* interface of SrSnO3 with La0.5Bi0.5Ga0.25Sc0.75O3 grown on SrSnO3(001): a dielectric-dependent hybrid+SOC (remark: this method failed a lab check: barrier for electrons) CBO (La0.5Bi0.5Ga0.25Sc0.75O3 relative to SrSnO3) 0.900 eV
* interface of Al0.8125Ga0.1875Sb with GaSb grown on GaSb(001): HSE06+SOC CBO (GaSb relative to Al0.8125Ga0.1875Sb) -0.421 eV, VBO (Al0.8125Ga0.1875Sb relative to GaSb) -0.361 eV, calculated energy gap of Al0.8125Ga0.1875Sb 1.37 eV, calculated energy gap of GaSb 0.589 eV
* interface of In0.125Al0.875As0.8125P0.1875 with AlAs0.9375P0.0625 grown on GaAs(001): HSE06+SOC CBO (AlAs0.9375P0.0625 relative to In0.125Al0.875As0.8125P0.1875) -0.0145 eV, VBO (In0.125Al0.875As0.8125P0.1875 relative to AlAs0.9375P0.0625) 0.0756 eV, calculated energy gap of In0.125Al0.875As0.8125P0.1875 1.93 eV, calculated energy gap of AlAs0.9375P0.0625 1.99 eV
* interface of β-Ga2O3 with β-Al1.5In0.5O3 grown on β-Al0.25Ga1.75O3(001): a dielectric-dependent hybrid+SOC CBO (β-Al1.5In0.5O3 relative to β-Ga2O3) 0.791 eV, calculated energy gap of β-Ga2O3 5.10 eV, calculated energy gap of β-Al1.5In0.5O3 6.13 eV
* interface of In0.4375Ga0.5625As with In0.4375Al0.5625As0.875Sb0.125 grown on InP(001): HSE06+SOC CBO (In0.4375Al0.5625As0.875Sb0.125 relative to In0.4375Ga0.5625As) 0.583 eV, VBO (In0.4375Ga0.5625As relative to In0.4375Al0.5625As0.875Sb0.125) 0.118 eV, calculated energy gap of In0.4375Ga0.5625As 0.627 eV, calculated energy gap of In0.4375Al0.5625As0.875Sb0.125 1.33 eV
* interface of In0.3125Ga0.6875N with In0.1875Ga0.8125N grown on In0.3125Ga0.6875N(0001): HSE06+SOC CBO (In0.1875Ga0.8125N relative to In0.3125Ga0.6875N) 0.239 eV, calculated energy gap of In0.3125Ga0.6875N 1.98 eV, calculated energy gap of In0.1875Ga0.8125N 2.33 eV
* AlAs0.375P0.625/GaP on GaAs0.4375P0.5625(001): HSE06+SOC CBO (GaP relative to AlAs0.375P0.625) 0.318 eV, VBO (AlAs0.375P0.625 relative to GaP) -0.430 eV, calculated energy gap of AlAs0.375P0.625 2.07 eV, calculated energy gap of GaP 1.95 eV
* interface of Si0.9375Ge0.0625 with Si0.6875Ge0.3125 grown on Si(001): HSE06+SOC CBO (Si0.6875Ge0.3125 relative to Si0.9375Ge0.0625) 0.0836 eV, VBO (Si0.9375Ge0.0625 relative to Si0.6875Ge0.3125) -0.261 eV, calculated energy gap of Si0.9375Ge0.0625 1.07 eV, calculated energy gap of Si0.6875Ge0.3125 0.896 eV